DFT results

TM predicts that Ru<sub>4</sub>Co<sub>5</sub> (I4/mmm, tetragonal) (remark: doubtful) has a total magnetic moment per atom of 0.16 μ_B/atom.

HSEsol predicts that monoclinic TbHO<sub>2</sub> has a total magnetic moment per atom of 1.50 μ_B/atom.

N12 predicts that a Fe<sub>8</sub>Al<sub>2</sub>Si(001) slab (C2/m, monoclinic) (10.6 Å film) has a total magnetic moment per atom of 1.30 μ_B/atom.

HSE gives the (110) surface of MnFeGa (I4mm) (7.3 Å film) a total magnetic moment per atom of 2.14 μ_B/atom.

HSE gives Fe2PtNi4 (Cm) a total magnetic moment per atom of 1.49 μ_B/atom.

TM predicts that AgMn<sub>2</sub>AsTe<sub>4</sub> (I-42m, tetragonal) (remark: not the ground state) has a total magnetic moment per atom of 1.24 μ_B/atom.

r²SCAN predicts that a Cs<sub>2</sub>RbMnO<sub>4</sub>(100) slab (Imm2, orthorhombic) (9.4 Å film) has a total magnetic moment per atom of 0.25 μ_B/atom.

HSE predicts that the (100) surface of YMoO3 (Pnma) (11.8 Å film) (remark: not the ground state) has a total magnetic moment per atom of 0.60 μ_B/atom.

GGA-PBEsol gives Ba<sub>2</sub>LaRhO<sub>6</sub> (Fm-3m, cubic) a total magnetic moment per atom of 0.20 μ_B/atom.

GGA-PBEsol gives a (001) film of Fe5Ni6Ge (about 10 Å thick (on the ordered crystal's own axes), with Cr for the outermost Fe) a total magnetic moment per atom of 1.38 μ_B/atom.

MS-PBEl predicts that UPO4Cl (Cmcm) has a total magnetic moment per atom of 0.29 μ_B/atom.

r²SCAN predicts that the (010) surface of Zr3TiVN5 (Imm2) (8.9 Å film) (remark: not the ground state) has a total magnetic moment per atom of 0.25 μ_B/atom.

GGA-PBEsol gives Nb<sub>2</sub>TiVS<sub>2</sub>O<sub>6</sub> (Amm2, orthorhombic) a total magnetic moment per atom of 0.15 μ_B/atom.

GGA-PBEsol predicts that a MnPt<sub>6</sub>Zn<sub>5</sub>(010) slab (Cmmm, orthorhombic) (12.0 Å film) (remark: not the ground state) has a total magnetic moment per atom of 0.35 μ_B/atom.

r²SCAN gives Fe<sub>2</sub>CoPt<sub>3</sub> (Cmmm, orthorhombic) a total magnetic moment per atom of 1.58 μ_B/atom.

PBEsol+U gives a scheelite-type praseodymium arsenate(001) slab (5.7 Å film) a total magnetic moment per atom of 0.33 μ_B/atom.

HISS gives a Rb<sub>2</sub>MnI<sub>6</sub>(111) slab (Fm-3m, cubic) (6.4 Å film) a total magnetic moment per atom of 0.33 μ_B/atom.

r2SCAN+rVV10 gives a RbKMnF<sub>6</sub>(110) slab (F-43m, cubic) (5.9 Å film) a total magnetic moment per atom of 0.33 μ_B/atom.

HISS predicts that a (100) surface slab of BaTiNiAs<sub>2</sub> (about 12 Å thick) has a total magnetic moment per atom of 0.13 μ_B/atom.

HSE12 gives a (100) surface slab of Ir<sub>2</sub>CoNi (about 7 Å thick) a total magnetic moment per atom of 0.84 μ_B/atom.

optB86b-vdW gives a 2D sheet of TaFeTe<sub>2</sub> (P3m1, trigonal) (3 layers) a total magnetic moment per atom of 0.20 μ_B/atom.

r2SCAN-L gives Li<sub>3</sub>CoO (R-3m, rhombohedral) a total magnetic moment per atom of 0.40 μ_B/atom.

rVV10 predicts that a 2D sheet of MnPt<sub>3</sub>O<sub>8</sub> (R-3m, rhombohedral) (1 layer) (remark: not the ground state) has a total magnetic moment per atom of 0.25 μ_B/atom.

GGA-PBEsol predicts that a Ti<sub>3</sub>MnPd<sub>4</sub>(110) slab (P4/mmm, tetragonal) (6.5 Å film) has a total magnetic moment per atom of 0.14 μ_B/atom.